Q: What does rev-vdW-DF2 give for splitting of chemisorbed MoO(OH) into adsorbed MoO2 and a hydrogen adatom on Si-terminated Mo5Si3(110) (remark: this method missed its lab check)?
A: The activation barrier from the adsorbed reactant is 1.00 eV.

Q: What does LAK on r2SCAN geometries give for an In atom (neighbours O at 2.11, 2.11, 2.13, 2.21, 2.24 and 2.39 Å; nearest metal Ga at 2.87 Å; 4.83 Å from the defect) at an O vacancy (charge +1; the missing O was bonded to 2 In and 2 Ga; nearest metals In at 2.0 Å, In at 2.4 Å, Ga at 2.4 Å, Ga at 2.7 Å and Zn at 3.1 Å) in amorphous In-Ga-Zn oxide (In:Ga:Zn = 2:3:1) (remark: a learned potential made the glass; it may ionize in a larger cell; this form is never the stable one in HSE06)?
A: The net s spin on the atom (in its PAW sphere) is 0.003 electrons, the net p spin on the atom (in its PAW sphere) is 0.001 electrons and the net d spin on the atom (in its PAW sphere) is 0.000 electrons.

Task: estimate the HSE06 on r2SCAN geometries result for a Ga atom (bonded to 5 O; to 4 O without the defect; 3.86 Å from the defect) at interstitial H (charge -1; as H on metal; nearest metals Zn at 1.7 Å, Zn at 1.7 Å, In at 3.0 Å, In at 3.2 Å and Ga at 3.3 Å) in amorphous mixed oxide of indium, gallium and zinc in the atomic proportions 3:1:2 (remark: such values missed their lab check; a learned potential made the glass; the structure isn't a minimum in HSE06; usually not the lowest form at this charge; includes a lasting rearrangement of the glass).
Answer: quadrupole coupling C_Q of ⁷¹Ga -37.8 MHz

Task: estimate the rev-vdW-DF2//r2SCAN+rVV10 result for the reaction MoCl5 → MoCl4* + Cl* at a full inhibitor layer of hexafluoroacetylacetone (enol) (bound by Hhfac → C5HO2F6* + ½ H2; 2.8 per nm²) on bare TiN(100) (1.78 nm² cell) (remark: not checked against measurements; an unconfirmed saddle; the adsorbed precursor is ionized, so this holds only at about one per cell).
Answer: activation barrier (from the adsorbed state) 1.41 eV

Q: What does HSE06 on r2SCAN geometries give for a Zn atom (bonded to 4 O; 3.27 Å from the defect) at an O vacancy holding one H (charge -1; as H on metal; the missing O was bonded to 1 In and 2 Ga; nearest metals Ga at 1.8 Å, In at 2.1 Å, Ga at 2.7 Å, In at 3.2 Å and Zn at 3.3 Å) in amorphous mixed oxide of indium, gallium and zinc in the atomic proportions 2:1:1 (remark: such values missed their lab check; a learned potential made the glass; it may ionize in a larger cell; metals trap two of the electrons, and in HSE06 such forms are almost never as stable as charge +1; includes a lasting rearrangement of the glass)?
A: The quadrupole coupling C_Q of ⁶⁷Zn is 30.1 MHz.

Q: What does HSE06+D3(BJ)//r2SCAN+rVV10 give for a 6-atom Mo cluster on bare α-Al2O3(0001) (lowest form found, unreacted with the surface) (remark: the same calculation in r2SCAN+rVV10 missed its lab check; the flat form isn't level)?
A: The binding energy per atom against isolated adatoms (positive if bound) is 2.20 eV, the binding energy per atom against free atoms (positive if bound) is 3.54 eV and the energy to split into adsorbed clusters of 4 and 2 atoms is 3.04 eV.

Q: What does CCSD(T)//ωB97X-D3(BJ) give for gaseous MnI(CO)2 (name: dicarbonyliodomanganese) (remark: not checked against measurements; probably a little low, as the bonds to iodine come out too short)?
A: The vertical electron affinity is 1.20 eV and the anion vertical detachment energy is 2.23 eV.

Task: estimate the RPBE-D3(0) on r2SCAN+rVV10 geometries result for one Cl atom on free-standing pristine monolayer 1H-WS2 (remark: r2SCAN+rVV10 missed the one such barrier measured; the atom probably desorbs more easily than it passes; partly strain, at r2SCAN+rVV10's lattice constant).
Answer: barrier to pass through the sheet from where it lands 8.82 eV

Q: What does LAK on r2SCAN geometries give for a Ga atom (bonded to 4 O at 1.81 to 1.94 Å) in underdense amorphous InGaZnO4 of density 5.24 g/cm³ (pristine structure from quench run 7) (remark: such values missed their lab check; a learned potential made the glass; the sign means little, as η is near 1)?
A: The quadrupole coupling C_Q of ⁷¹Ga is 23.0 MHz.

Q: What does LAK on r2SCAN geometries give for an In atom (neighbours O at 2.08, 2.17, 2.20 and 2.21 Å; nearest metal In at 3.11 Å; 1.81 Å from the defect) with the most spin in its sphere at an O vacancy (charge +1; the missing O was bonded to 2 In and 2 Ga; nearest metals In at 1.8 Å, Ga at 2.0 Å, In at 2.3 Å, Ga at 2.8 Å and Ga at 3.4 Å) in amorphous In-Ga oxide (In:Ga = 2:1) (remark: a learned potential made the glass; it may ionize in a larger cell; this form is never the stable one in HSE06)?
A: The net s spin on the atom (in its PAW sphere) is 0.101 electrons, the net p spin on the atom (in its PAW sphere) is 0.075 electrons and the net d spin on the atom (in its PAW sphere) is 0.001 electrons.

Task: estimate the PBEsol on r2SCAN geometries result for Te_Mo at the unstable stacking fault along the 1/2[1-11] slip path on (110) in cubic Mo (molybdenum) (Im-3m) (remark: not checked against measurements; the reference site may not be converged).
Answer: segregation energy (on the site nearest the fault plane, negative if bound) -0.990 eV

Q: What does ωB97X-D3(BJ) give for gaseous tBu-amd (name: the neutral radical of the N,N'-di-tert-butylacetamidinato ligand)?
A: The shortest C-H bond length is 1.097 Å, the longest C-H bond length is 1.102 Å, the shortest C-C bond length is 1.521 Å, the longest C-C bond length is 1.539 Å, the shortest C-N bond length is 1.316 Å and the longest C-N bond length is 1.467 Å.

Q: What does r²SCAN give for a free-standing 1.09 nm thick (110) film of Ir (Fm-3m) (8 atomic layers, with 9.5 F atoms/nm² adsorbed in an ordered layer on the top face) (remark: magnetic here, unlike the bulk, perhaps spuriously)?
A: The height of F above the film's highest atom is 1.70 Å and the shortest distance from adsorbed F to Ir is 1.90 Å.

Task: estimate the DFT-LDA result for wurtzite ZnO with In on 12.5% of the cation sites and compensating vacancies on 6.25% of the cation sites (stress-free, one quasi-random Zn39In6O48 cell) (remark: not checked against measurements; the gap is narrow, which makes responses unsure).
Answer: static permittivity perpendicular to c (at fixed strain) 10.04 and static permittivity along c (at fixed strain) 11.90

Task: estimate the ωB97M-V//ωB97X-D3(BJ) result for the reactant complex of the gas-phase reaction Ru(EtCp)(dmpd) + Si(OH)(NH2)3 → Ru(OSi(NH2)3)(EtCp) + Hdmpd (singlet; second reactant: a molecular model of a silanol on nitride; surface modeled: silicon nitride; Hdmpd: 2,4-dimethyl-1,3-pentadiene, dmpd: 2,4-dimethylpentadienyl) (remark: not checked against measurements).
Answer: enthalpy at 298 K relative to the separated reactants -37.5 kJ/mol

Q: What does r2SCAN+rVV10 give for one Re atom on free-standing monolayer 1H-WS2 with two S vacancies, one in each face and as close as they can be (remark: not checked against measurements; assumes that the spin changes freely; leaving the opening costs more)?
A: The barrier to pass through the sheet from where it lands is 2.93 eV.

Task: estimate the PBEsol (partly with r2SCAN force constants) + T-matrix and Boltzmann transport result for an interstitial H atom (H_i) in zinc-blende gallium monophosphide (F-43m) (N_defect = 1e20 cm^-3, charge state +1, free-carrier scattering omitted) (remark: the same calculation in r2SCAN missed its lab check on dopants that give free carriers; the defect's scattering is probably a little low; rough, as an atom is too loosely held to be harmonic).
Answer: lattice thermal conductivity at 200 K 39.5 W/(m K), lattice thermal conductivity at 400 K 23.8 W/(m K) and lattice thermal conductivity at 600 K 17.3 W/(m K)

Q: What does GGA-PBEsol give for cubic W (wolfram) (Im-3m) (shear plane (123), shear direction [11-1], remaining stresses zero)?
A: The true shear stress (at 1.4% shear strain) is 2.29 GPa, the true shear stress (at 3.5% shear strain) is 5.69 GPa, the true shear stress (at 7% shear strain) is 10.9 GPa, the true shear stress (at 10.5% shear strain) is 15.1 GPa, the true shear stress (at 14% shear strain) is 18.1 GPa and the true shear stress (at 17.5% shear strain) is 19.9 GPa.

Q: What does LAK give for interstitial hydrogen in an m-HfO2(001) stack contacted on both sides by TiN(111) electrodes (in monoclinic HfO2, 8.2 Å from the outermost electrode plane at interface 1, 6.3×10¹³ cm⁻²) (remark: one site in one model; only one void was searched; not checked against measurements)?
A: The formation energy at the electrode's Fermi level (against H2 molecules) is 0.62 eV.

Q: What does HSE06 at r2SCAN's lattice give for a H–F defect pair (H_i–F_O) in anatase titanium(IV) oxide (charge +2, C1 but nearly Cs symmetry, local vibrational mode: the 2nd highest of 2, a bend or wag of H across its bond to O) (remark: the defect's name may not fit its relaxed structure)?
A: The harmonic wavenumber is 970 cm-1.

Q: What does LDA on r2SCAN+rVV10 geometries give for a free-standing (111) film of 5 cation layers cut from polar orthorhombic (Pca21) HfO2 (polar axis c, at +3% biaxial strain, bare) (remark: not checked against measurements; includes the effect of the field from its faces' net charge)?
A: The excess energy per surface area (mean of both faces, relative to the equally strained crystal) is 1.636 J/m² and the energy relative to the bulk monoclinic (P21/c) phase without strain is 633.9 meV per cation.

Q: What does PBEsol with a finer k-mesh on r2SCAN+rVV10 geometries give for the RuAl(110)/wz-GaN(0001)/RuAl(110) stack in short circuit (single-domain film of 8 cation layers, abrupt interfaces, CsCl-type RuAl coherently strained to the film) (remark: the same calculation in HSE06 missed its lab check; the electrode is strained by up to 7.6%; in GaN, electron barriers came out too high and hole barriers too low)?
A: The electron barrier (interface that the polarization points away from) is 0.66 eV, the electron barrier (interface that the polarization points toward) is 1.01 eV, the hole barrier (interface that the polarization points away from) is 1.25 eV and the hole barrier (interface that the polarization points toward) is 0.90 eV.

Task: estimate the HSE result for a zirconium–oxygen divacancy (V_Zr–V_O) in monoclinic zirconium(IV) oxide (ground-state structure at each charge state q) (remark: the supercell may bias an open shell's anisotropy; not checked against measurements).
Answer: change in formation energy at a hydrostatic volume change of -1.5% (charge -3, Fermi level at the valence band top) 128 meV, change in formation energy at a hydrostatic volume change of +1.5% (charge -3, Fermi level at the valence band top) -82 meV, change in formation energy at -2% biaxial strain in the (001) plane (charge -3, Fermi level at the valence band top) 340 meV, change in formation energy at +2% biaxial strain in the (001) plane (charge -3, Fermi level at the valence band top) -339 meV, change in formation energy at -1% strain under uniaxial stress along [100] (charge -3, Fermi level at the valence band top) 142 meV and change in formation energy at +1% strain under uniaxial stress along [100] (charge -3, Fermi level at the valence band top) -145 meV

Q: What does r2SCAN+rVV10 give for polar orthorhombic (Pca21) Hf0.25Zr0.75O2 with Ge on 6.25% of the cation sites (stress-free, one quasi-random Zr23Hf7Ge2O64 cell, single domain, axis 1 the long one and 3 along the polarization as counted from fluorite) (remark: not checked against measurements)?
A: The piezoelectric constant e33 is -1.84 C/m², the piezoelectric constant e31 is -2.35 C/m², the piezoelectric constant e32 is -1.97 C/m², the piezoelectric constant e15 is -0.41 C/m² and the piezoelectric constant e24 is 0.96 C/m².

Task: estimate the DD-RSH-CAM result for substitutional Pt (Pt_Si) in diamond cubic elemental silicon (Fd-3m).
Answer: distance from the Pt atom to its nearest neighbour, Si (charge +1) 2.36 Å, displacement of the Pt atom from the lattice site (charge +1) 0.07 Å, distance from the Pt atom to its nearest neighbour, Si (charge 0) 2.32 Å and displacement of the Pt atom from the lattice site (charge 0) 0.21 Å

Task: estimate the r2SCAN+rVV10 result for aniline adsorbed on a free monolayer of WSe2 (molecular adsorption, coverage 0.66 nm⁻²).
Answer: deformation energy of the surface 0.00 eV, deformation energy of the adsorbate 0.00 eV, interaction energy of the deformed adsorbate and surface -0.62 eV and nonlocal dispersion term of the adsorption energy -0.40 eV

Q: What does r²SCAN give for B incorporated on the O sublattice (B_O) in tetragonal barium metatitanate (lattice site of multiplicity 1 and Wyckoff letter b, bonded to 2 Ti, bond lengths averaging 2.05 Å) (remark: the perfect host is probably unstable at 0 K)?
A: The unpaired electrons (charge +5) is 0.0, the unpaired electrons (charge -2) is 1 and the unpaired electrons (charge -3) is 0.0.

Q: What does ωB97M-V/SMD//B3LYP-D4 give for the second intermediate in the aqueous cleavage of the Si-O bond of SiF3-OSiH3 (a cluster model of SiO2) by H3PO4 with H3O⁺ (3 further explicit waters, etchant at 1 mol/L, its parts already together, associative path; at this point: adduct)?
A: The Si-O Wiberg bond order (bond to the leaving group) is 0.44, the intrinsic atomic orbital charge on the central Si is 2.05 e and the intrinsic atomic orbital charge on the leaving O is -0.85 e.

Task: estimate the HSE06 ΔSCF on r2SCAN geometries result for Ge incorporated on the Mg sublattice (Ge_Mg) in rock-salt magnesium monoxide (charge 0, atom: O with 5 Mg at 2.02 to 2.13 Å and 1 Ge at 2.23 Å, 2.2 Å from the defect) (remark: such values missed their lab check).
Answer: core-level O 1s binding-energy shift (relative to the perfect crystal) -0.35 eV

Task: estimate the a collision-limit estimate on CCSD(T)//PBE0-D3(BJ) with Lindemann falloff result for the gas-phase reaction HF → F + H (remark: not checked against measurements).
Answer: log10 of an upper bound on the rate constant in s⁻¹ (300 °C, in 100 Pa of N2) -44.2

Q: What does GGA-PBEsol give for B-doped zinc-blende Al0.75Sc0.25N (12.5% of cations replaced) (zero external stress, random alloy modelled by one Al30Sc12B6N48 SQS) (remark: not checked against measurements)?
A: The lattice constant a is 4.429 Å.

Q: What does r2SCAN+rVV10//rev-vdW-DF2 give for the (110) surface of Ni2Si (Pnma) (outer planes as cut: Si/Si/Ni/Ni at depths of 0.0/0.2/0.4/0.7 Å, axes: 5.0 × 3.7 × 7.0 Å) (remark: not checked against measurements)?
A: The surface energy (at mid-range chemical potentials) is 2.5 J/m².